- Cu(001) on HfO₂(001) (tetragonal zirconia type): r2SCAN+rVV10 (remark: this method failed a lab check: a work of adhesion's change between two substrates) work of separation 0.99 J/m², work of adhesion (at most twice the metal's surface energy) 0.99 J/m², contact angle 121 degrees
- Sr₄P₂O(001)/GeS(001) interface: r2SCAN+rVV10 work of separation 1.01 J/m², shortest distance across 2.28 Å, interface dipole -1.21 eV
- HfSi(001)/Ge₄As₂Te₇(0001) interface: r2SCAN+rVV10 (remark: this method failed a lab check: work of separation) work of separation 1.12 J/m²
- Pmmn Cu3Al(100) on Fm-3m Th(110): r2SCAN+rVV10 work of separation 2.47 J/m², shortest distance across 2.69 Å, contact potential 1.76 eV
- K(110) on Mg-terminated cubic perovskite-type KMgF₃(001): r2SCAN+rVV10 (remark: this method failed a lab check: a work of adhesion's change between two substrates) work of separation 0.30 J/m², work of adhesion (at most twice the metal's surface energy) 0.26 J/m², contact angle 0 degrees
- RuAl(110) on ThH2-type Pt₂Si(112): r2SCAN+rVV10 (remark: this method failed its lab check) work of separation 3.75 J/m², work of adhesion (at most twice the metal's surface energy) 3.75 J/m², contact angle 67 degrees
- Ni(100)/Cu₂HgGeS₄(001) interface: r2SCAN+rVV10 (remark: this method failed a lab check: work of separation) work of separation 2.47 J/m²
- Sn(100) on sinoite-type Si₂N₂O(010): r2SCAN+rVV10 (remark: this method failed its lab check) work of separation 1.23 J/m², work of adhesion (at most twice the metal's surface energy) 1.19 J/m², contact angle 0 degrees
- Co₃O₄(100)/K₂PtS₂(011) interface: r2SCAN+rVV10 work of separation 1.40 J/m², shortest distance across 2.29 Å, interface dipole 2.47 eV
- Bi(0001) on cubic perovskite-type KTaO₃(110): r2SCAN+rVV10 (remark: this method failed a lab check: a work of adhesion's change between two substrates) work of separation 0.31 J/m², work of adhesion (at most twice the metal's surface energy) 0.31 J/m², contact angle 91 degrees
- body-centered cubic W(110)/Al₄SiC₄(10-10) interface: r2SCAN+rVV10 (remark: this method failed a lab check: work of separation) work of separation 3.33 J/m²
- AlInN₂(010) [wurtzite (10-10)]/MgB₉N(0001) interface: r2SCAN+rVV10 work of separation 2.37 J/m², shortest distance across 1.46 Å, interface dipole -0.65 eV
- Yb(110)/SiGe(110) interface: r2SCAN+rVV10 (remark: this method failed a lab check: work of separation) work of separation 3.01 J/m²
- SiSe₂(010)/Pb₂ZrTiO₆(110) [perovskite (100)] interface: r2SCAN+rVV10 work of separation 0.40 J/m², shortest distance across 3.00 Å, interface dipole -0.71 eV
- GeSe(100)/cubic GaN(110) interface: r2SCAN+rVV10 work of separation 1.10 J/m², shortest distance across 1.97 Å, interface dipole -0.35 eV
- LuN(100)/trigonal La₂O₃(0001) interface: r2SCAN+rVV10 work of separation 1.35 J/m², shortest distance across 2.24 Å, interface dipole 0.46 eV
- I4/mmm WSi2(101) on Fd-3m MgCu2(111): r2SCAN+rVV10 work of separation 3.23 J/m², shortest distance across 2.19 Å, contact potential 0.67 eV
- Cr(110) on ZrO₂(100) (polar orthorhombic hafnia type): r2SCAN+rVV10 (remark: this method failed a lab check: a work of adhesion's change between two substrates) work of separation 2.20 J/m², work of adhesion (at most twice the metal's surface energy) 2.20 J/m², contact angle 107 degrees
- Nb₂O₅(100)/AlNbO₄(20-1) interface: r2SCAN+rVV10 work of separation 0.98 J/m², shortest distance across 2.09 Å, interface dipole 0.54 eV
- La₁₀Si₈O₃(10-10)/LiCoO₂(0001) interface: r2SCAN+rVV10 (remark: this method failed a lab check: work of separation) work of separation 1.33 J/m²
- VB(001)/Bi₁₂SiO₂₀(110) interface: r2SCAN+rVV10 (remark: this method failed a lab check: work of separation) work of separation 2.16 J/m²
- F-43m GaP(110) on P-4m2 AlGaAs2(112) [zincblende (110)], fit 2: r2SCAN+rVV10 work of separation 1.94 J/m², shortest distance across 2.37 Å, interface dipole 0.09 eV
- VN(100)/Ba₂CaWO₆(001) interface: r2SCAN+rVV10 (remark: this method failed a lab check: work of separation) work of separation 2.09 J/m²
- ErMg(110)/Bi₂Te₂Se(0001) interface: r2SCAN+rVV10 (remark: this method failed a lab check: work of separation) work of separation 1.56 J/m²
- Cr(110) on SiO₂(100) (rutile type): r2SCAN+rVV10 (remark: the interface didn't stay intact; this method failed a lab check: a work of adhesion's change between two substrates) work of separation 1.11 J/m², work of adhesion (at most twice the metal's surface energy) 1.11 J/m², contact angle 130 degrees
- Pnma Pd3B(010) on Fddd TiSi2(001): r2SCAN+rVV10 work of separation 3.50 J/m², shortest distance across 2.35 Å, contact potential 0.75 eV
- BL GeAs₂: r2SCAN+rVV10 work of separation 0.325 J/m², shear stiffness 20.5 GPa/nm, gap between the layers' outermost nuclei 1.348 Å
- Mo(110) on B-terminated aluminium diboride-type TiB₂(0001): r2SCAN+rVV10 work of separation 6.43 J/m², work of adhesion (at most twice the metal's surface energy) 6.43 J/m², contact angle 25 degrees, spacing 1.69 Å
- Pt3Sn(111) on Pb-ended PbTiO3(100) (tetragonal perovskite structure): r2SCAN+rVV10 (remark: this method failed a lab check: a work of adhesion's change between two substrates) work of separation 0.80 J/m², work of adhesion (at most twice the metal's surface energy) 0.80 J/m², contact angle 122 degrees
- NiF₂(100)/Ca₄Sb₂O(001) interface: r2SCAN+rVV10 work of separation 1.19 J/m², shortest distance across 2.14 Å, interface dipole 1.81 eV
- SiGe(110)/ScVO₄(101) interface: r2SCAN+rVV10 work of separation 1.06 J/m², shortest distance across 1.70 Å, interface dipole 1.50 eV
- YGa₂(0001)/Cu₂SnTe₃(101) interface: r2SCAN+rVV10 work of separation 2.41 J/m², shortest distance across 2.54 Å, contact potential -1.11 eV